{"compound": "AgBi₃O₆", "space_group": "P2/m", "method": "DFT-LDA", "heat of formation [eV atom⁻¹]": -1.0}
{"compound": "Y₂CoGa₃", "space_group": "Cm", "method": "PET-OMat-S (machine-learned potential)", "volume [Å3/atom]": 19}
{"compound": "HfIr₂Zn", "space_group": "Fm3̄m", "method": "HISS", "D(E) averaged from about 0.2 eV below to about 0.2 eV above EF [states/eV per atom]": 0.043}
{"compound": "LaAlTe₂", "space_group": "Pm", "method": "DFT (PBEsol)", "remark": "without LO-TO splitting", "highest optical phonon frequency at Γ [cm-1]": 279}
{"compound": "GaAl₃As₃Bi", "space_group": "Pmm2", "method": "DFT (PBEsol)", "VRH shear modulus G [GPa]": 34.09, "VRH-averaged elastic modulus E [GPa]": 86.55, "Poisson's ratio (Hill)": 0.269, "polycrystalline P-wave velocity [km s⁻¹]": 4.702, "polycrystalline transverse sound velocity [km s⁻¹]": 2.642}
{"compound": "LiY2Ag", "space_group": "P4/mmm", "method": "DFT (PBEsol)", "D(E) averaged from about 0.2 eV below to about 0.2 eV above EF [states/eV per atom]": 0.886, "average Fermi velocity [10⁵ m/s]": 3.299, "VRH shear modulus G [GPa]": 25.71, "VRH-averaged elastic modulus E [GPa]": 65.12, "stiffness matrix element C11 [GPa]": 74.42, "stiffness matrix element C12 [GPa]": 39.61}
{"compound": "LaPdZnGe₂", "space_group": "I4̄m2", "method": "r2SCAN meta-GGA", "D(E) averaged from about 0.2 eV below to about 0.2 eV above EF [states/eV per atom]": 0.243}
{"compound": "HfZrO₄", "space_group": "I4̄m2", "method": "r2SCAN meta-GGA", "cell length a [angstrom]": 3.996, "lattice constant c [angstrom]": 10.60, "density ρ [g/cm^3]": 6.550, "mean distance to the closest neighbouring atom [angstrom]": 2.062, "minimum distance from Hf to its nearest neighbors [angstrom]": 2.057}